Within r2SCAN+U, KLi2CeI6 [R3] is found to have a mean Bader basin volume (K) of 22.8 Å³, a mean Bader basin volume (Li) of 4.6 Å³, a mean Bader basin volume (Ce) of 22.9 Å³ and a mean Bader basin volume (I) of 55.4 Å³.
Within r2SCAN shifted to the HSE06 gap, K3AgF6 [P21/c] is found to have a refractive index at 589 nm (at 6° from c) of 1.59, a refractive index at 589 nm (nearly perpendicular to the bc plane) of 1.60 and a refractive index at 589 nm (along b) of 1.60.
Gd2HfN3 [P-3m1] was studied in HSE06, where its computed band gap equals 0.00 eV.
Within r2SCAN, BaGaNbO5 [C2/c] (remark: elastically unstable) is found to have an elastic constant (C46) of 21.0 GPa.
LaRhGa6 [P4/mmm] was studied in r2SCAN, where its elastic constant (C11) equals 154 GPa, its elastic constant (C12) equals 52.8 GPa, its elastic constant (C13) equals 70.0 GPa, its elastic constant (C33) equals 148 GPa, its elastic constant (C44) equals 38.4 GPa and its elastic constant (C66) equals 37.7 GPa.
K2Mn3(AsO4)3 [C2/c] was studied in r2SCAN+U, where its mean Bader charge (K) equals 0.86 e, its mean Bader charge (Mn) equals 1.70 e, its mean Bader charge (As) equals 2.81 e and its mean Bader charge (O) equals -1.27 e.
Within r2SCAN, YbFe6Ga6 [Immm] is found to have a sizes of spin moments (with spin-orbit coupling, Yb) of 0.29 μB, a sizes of spin moments (with spin-orbit coupling, Fe) of 2.34 μB and a net spin moment (with spin-orbit coupling) of 12.30 μB per formula unit.
HgAsS2Br [P21/m] was studied in r2SCAN+rVV10 shifted to the HSE06 gap, where its refractive index at long wavelengths equals 3.11, its electronic permittivity equals 9.64, its birefringence at long wavelengths equals 1.660, its birefringence at 589 nm equals 0.685, its onset of direct absorption at 1 per μm equals 1.64 eV and its computed onset above band gap equals 0.04 eV.